Computed values

formula & space group & system & functional & remark & result \\
\hline
Au$_{2}$LaSi$_{2}$ & #139 & r2SCAN-relaxed structure & PBEsol + Boltzmann transport with a constant mean free path & not checked against measurements & transverse orbital magnetoresistance Δρ/ρ (averaged over three axes, with field times mean free path at 100 T nm) 0.56 %; transverse orbital magnetoresistance Δρ/ρ (averaged over three axes, with field times mean free path at 1000 T nm) 24 %; longitudinal orbital magnetoresistance Δρ/ρ (averaged over three axes, with field times mean free path at 100 T nm) 0.47 %; longitudinal orbital magnetoresistance Δρ/ρ (averaged over three axes, with field times mean free path at 1000 T nm) 21 % \\
bond scission of adsorbed CH$_{3}$CH$_{2}$CHC that gives CH$_{2}$CH$_{2}$CHC* and H* on rhodium (211) & - & - & r2SCAN+rVV10//rev-vdW-DF2 & not checked against measurements; the slab's lower magnetic state isn't used & reaction energy (each species adsorbed separately) -0.17 eV \\
bare Mo(110) & - & reaction MoCl5 → MoCl5* (between the inhibitors) at a full inhibitor layer of 1-octanethiol (bound by OctSH → C8H17S* + ½ H2; 5.9 per nm²), less one molecule per cell,, 1.54 nm² cell & rev-vdW-DF2//r2SCAN+rVV10 & not checked against measurements; the inhibitors move aside, over an unknown barrier; the reference layer relaxed to a lower form; the top may be a constrained point on the way into the layer & transition-state energy (relative to the separated reactants) -0.04 eV \\
polar orthorhombic (Pca21) ZrO2 with Si on 6.25% of the cation sites & - & (111) film at +1% biaxial strain, one quasi-random Zr30Si2O64 cell, uniform polarization reversal with the polar and spacer layers swapping roles & DFT (LDA) & the same calculation in r2SCAN+rVV10 missed its lab check; the polar phase is strongly distorted; real films switch at far lower fields & intrinsic coercive field from the path's steepest slope (forward) 6.1 MV/cm; intrinsic coercive field from the path's steepest slope (backward) 17.6 MV/cm \\